Calculated properties

Crystal  Symmetry  Case  Theory  Remark  Result
Sc3Zr6C8  P-3m1  He in an interstitial position (He_i)  r2SCAN meta-GGA  -  binding energy of a single interstitial He atom -1.15 eV; ΔV on adding one He atom 4.1 Å^3; He-induced change in net cell magnetic moment (one atom added) 0.00 μB
Na2AlWO5F  Imma  He in an interstitial position (He_i)  r2SCAN meta-GGA  in a cell of 20 atoms  binding energy of a single interstitial He atom 0.03 eV; ΔV on adding one He atom 5.5 Å^3
RbZr2Ir3Pt2Al2As2  P-3m1  interstitial He  r2SCAN meta-GGA  in a cell of 36 atoms  binding energy of a single interstitial He atom -0.47 eV; ΔV on adding one He atom 6.0 Å^3
Zr6AlN  R-3  interstitial He  r2SCAN meta-GGA  -  binding energy of a single interstitial He atom -2.49 eV; ΔV on adding one He atom 6.2 Å^3; He-induced change in net cell magnetic moment (one atom added) 0.00 μB
anatase TiO2  I41/amd  interstitial He  r2SCAN meta-GGA  -  binding energy of a single interstitial He atom -1.16 eV; ΔV on adding one He atom 2.6 Å^3; He-induced change in net cell magnetic moment (one atom added) 0.00 μB
TiO  R-3  He in an interstitial position (He_i)  r2SCAN meta-GGA  -  binding energy of a single interstitial He atom -0.82 eV; ΔV on adding one He atom 3.2 Å^3; He-induced change in net cell magnetic moment (one atom added) 0.00 μB
Sc6Nb3C8  P1  He in an interstitial position (He_i)  r2SCAN meta-GGA  -  binding energy of a single interstitial He atom -0.86 eV; ΔV on adding one He atom 3.2 Å^3; He-induced change in net cell magnetic moment (one atom added) -0.91 μB
Al2TiO5  Amm2  He in an interstitial position (He_i)  r2SCAN meta-GGA  -  binding energy of a single interstitial He atom -0.59 eV; ΔV on adding one He atom 1.4 Å^3; He-induced change in net cell magnetic moment (one atom added) 0.00 μB
La3N4H3  Fm-3m  He in an interstitial position (He_i)  r2SCAN meta-GGA  -  binding energy of a single interstitial He atom -0.11 eV; ΔV on adding one He atom 4.5 Å^3; He-induced change in net cell magnetic moment (one atom added) 0.00 μB
Y8C3OSe4  R-3m  interstitial He  r2SCAN meta-GGA  in a cell of 16 atoms  binding energy of a single interstitial He atom -1.54 eV; ΔV on adding one He atom 6.5 Å^3
ScHf6N9  C2/m  He in an interstitial position (He_i)  r2SCAN meta-GGA  -  binding energy of a single interstitial He atom -2.45 eV; ΔV on adding one He atom 8.7 Å^3; He-induced change in net cell magnetic moment (one atom added) 0.00 μB
ZnHfN2  P6_3mc  He in an interstitial position (He_i)  r2SCAN meta-GGA  -  binding energy of a single interstitial He atom -1.48 eV; ΔV on adding one He atom 3.0 Å^3; He-induced change in net cell magnetic moment (one atom added) 0.00 μB
Ni5Ir2Al5Si3  R3m  He in an interstitial position (He_i)  r2SCAN meta-GGA  -  binding energy of a single interstitial He atom -1.42 eV
ScZr6N8  Fm-3m  He in an interstitial position (He_i)  r2SCAN meta-GGA  in a cell of 15 atoms  binding energy of a single interstitial He atom -0.70 eV; ΔV on adding one He atom 1.4 Å^3
ordered Ge0.5Si2.5N4  P-1  He in an interstitial position (He_i)  r2SCAN meta-GGA  -  binding energy of a single interstitial He atom -0.41 eV; ΔV on adding one He atom 0.7 Å^3; He-induced change in net cell magnetic moment (one atom added) 0.00 μB
Pt5Cd2AlSi7  P3m1  He in an interstitial position (He_i)  r2SCAN meta-GGA  -  binding energy of a single interstitial He atom -0.84 eV; ΔV on adding one He atom 3.9 Å^3; He-induced change in net cell magnetic moment (one atom added) 0.00 μB
Ta3Ru2P2  P4/mmm  He in an interstitial position (He_i)  r2SCAN meta-GGA  in a cell of 14 atoms  binding energy of a single interstitial He atom -0.84 eV; ΔV on adding one He atom 93.1 Å^3
Hf3N4  Fd-3m  He in an interstitial position (He_i)  r2SCAN meta-GGA  -  binding energy of a single interstitial He atom -1.40 eV; ΔV on adding one He atom 2.3 Å^3; He-induced change in net cell magnetic moment (one atom added) 0.00 μB
Hf5Ge3  P63/mcm  interstitial He  r2SCAN meta-GGA  in a cell of 16 atoms  binding energy of a single interstitial He atom -2.35 eV; ΔV on adding one He atom 4.6 Å^3
RbLaZr7O16  R3  He in an interstitial position (He_i)  r2SCAN meta-GGA  in a cell of 25 atoms  binding energy of a single interstitial He atom -0.86 eV; ΔV on adding one He atom 2.2 Å^3
Zr4Ta4N11  C2/m  interstitial He  r2SCAN meta-GGA  in a cell of 38 atoms  binding energy of a single interstitial He atom -0.79 eV; ΔV on adding one He atom 1.5 Å^3
KLa3S2F6  P4mm  He in an interstitial position (He_i)  r2SCAN meta-GGA  -  binding energy of a single interstitial He atom -0.08 eV; ΔV on adding one He atom 1.6 Å^3; He-induced change in net cell magnetic moment (one atom added) 0.00 μB
ordered Ge0.5Si0.5O2  C2  He in an interstitial position (He_i)  r2SCAN meta-GGA  -  binding energy of a single interstitial He atom -0.49 eV; ΔV on adding one He atom 9.5 Å^3; He-induced change in net cell magnetic moment (one atom added) 0.00 μB
Sc6WN8  R-3m  He in an interstitial position (He_i)  r2SCAN meta-GGA  in a cell of 30 atoms  binding energy of a single interstitial He atom -0.48 eV; ΔV on adding one He atom 2.3 Å^3
ScHfN2  R-3m  He in an interstitial position (He_i)  r2SCAN meta-GGA  -  binding energy of a single interstitial He atom -3.68 eV; ΔV on adding one He atom 5.2 Å^3; He-induced change in net cell magnetic moment (one atom added) 0.00 μB
Sc6Ti3C8  P-31m  He in an interstitial position (He_i)  r2SCAN meta-GGA  -  binding energy of a single interstitial He atom -0.71 eV; ΔV on adding one He atom 2.2 Å^3; He-induced change in net cell magnetic moment (one atom added) 0.00 μB
Sc2IrO6  P42/mnm  interstitial He  r2SCAN meta-GGA  -  binding energy of a single interstitial He atom -1.30 eV
CaNb2O4  Pbcm  He in an interstitial position (He_i)  r2SCAN meta-GGA  -  binding energy of a single interstitial He atom -0.54 eV; ΔV on adding one He atom 2.3 Å^3; He-induced change in net cell magnetic moment (one atom added) 0.00 μB
Sc6Hf3C6Sb2  P-31m  He in an interstitial position (He_i)  r2SCAN meta-GGA  -  binding energy of a single interstitial He atom -0.41 eV; ΔV on adding one He atom 1.5 Å^3; He-induced change in net cell magnetic moment (one atom added) 0.00 μB
Sc3Ir  Cmcm  He in an interstitial position (He_i)  r2SCAN meta-GGA  in a cell of 16 atoms  binding energy of a single interstitial He atom -1.64 eV; ΔV on adding one He atom 7.4 Å^3
orthorhombic CaHfO3  -  He in an interstitial position (He_i)  r2SCAN meta-GGA  in a cell of 20 atoms  binding energy of a single interstitial He atom -1.57 eV; ΔV on adding one He atom 5.7 Å^3
Na2Pd3Pt3GeSi3  Cm  He in an interstitial position (He_i)  r2SCAN meta-GGA  in a cell of 12 atoms  binding energy of a single interstitial He atom -0.76 eV; ΔV on adding one He atom 3.2 Å^3